First-principles data

formula, method, valence offset (film less substrate) [eV], conduction offset (film less substrate) [eV]
"hexagonal InGaO3(0001) grown on tetragonal YPO4(110), lattice match 2", r2SCAN+rVV10 with HSE06 band edges, 0.665, -3.91
orthorhombic RuP2(010) grown on monoclinic ScAl3N4(010) [wurtzite (11-20)], r2SCAN+rVV10 with HSE06 band edges, 1.90, -2.09
fluorite CaF2(110) grown on pyrochlore Ca2Nb2O7(110), r2SCAN+rVV10 with HSE06 band edges, -3.59, 2.98
"cubic Mg2Ge(110) grown on orthorhombic Ba3P4(100), lattice match 2", r2SCAN+rVV10 with HSE06 band edges, 0.477, -0.172